Computed values

Within DFT-r2SCAN, a Zn atom (bonded to 3 O and 1 H; to 4 O without the defect; 1.67 Å from the defect) at an O vacancy with one H 2.3 Å away (charge -1; as H on metal; the missing O was bonded to 1 In and 4 Zn; the metals nearest to the vacant site are Zn at 1.5 Å, Zn at 1.7 Å, Zn at 2.0 Å, Zn at 2.4 Å and In at 2.4 Å) in amorphous In-Zn oxide (In:Zn = 1:5) (remark: not checked against measurements; a learned potential made the glass; it may ionize in a larger cell; metals trap two of the electrons, and in HSE06 such forms are almost never as stable as charge +1; without the cell's charged background, about 0.2 eV higher per unit of positive charge; with the core hole its sign may differ) is found to have a Zn 1s binding energy shift in the initial-state approximation, relative to the Zn mean in the pristine film of 0.79 eV and a change in the atom's initial-state Zn 1s binding energy on introducing the defect of 0.55 eV.

A Zn atom (bonded to 4 O; to 5 O without the defect; 2.21 Å from the defect) at an O vacancy holding two H (charge 0; as two H on metals; the missing O was bonded to 1 Ga and 3 Zn; nearest metals Ga at 1.6 Å, Zn at 2.1 Å, Zn at 2.2 Å, Zn at 3.0 Å and Zn at 3.5 Å) in gallium zinc oxide (amorphous, 1 Ga per 5 Zn) was studied in DFT-r2SCAN (remark: not checked against measurements; a learned potential made the glass; includes a lasting rearrangement of the glass; with the core hole its sign may differ), where its Zn 1s binding energy shift in the initial-state approximation, relative to the Zn mean in the pristine film equals 0.12 eV and its change in the atom's initial-state Zn 1s binding energy on introducing the defect equals 0.29 eV.